First-principles data

Ag2FO in P-3m1; r2SCAN meta-GGA (remark: the magnetic order is undecided); maximum local magnetic moment 0.27 μ_B; saturation magnetization 0.05 T; magnitude of the spin polarisation of the Fermi-level density of states 37 %; energetic preference for ferromagnetism over the lowest-lying alternative ordering -7 meV per magnetic atom
HoMn2Si2 in I4/mmm; r2SCAN meta-GGA; density 7.05 g/cm3; energy above the convex hull of competing phases -56 meV per atom; total DOS at the Fermi energy 0.37 per eV per atom
AuCs3Pb2Sn2 in Pmmn; r2SCAN+rVV10; modulus of elasticity in shear 7 GPa; Young's modulus of elasticity 19 GPa
CrOsTcO6 in R3; r2SCAN+U; ΔHf -1.62 eV atom⁻¹